Hf diffusion along the Σ7 (21-30)[0001] symmetric tilt grain boundary in hcp Ru was studied in RPBE (remark: the same calculation in r2SCAN missed its lab check), where its ΔE for moving the solute from its most stable bulk Ru site to the segregation site (negative = downhill) equals -1.86 eV.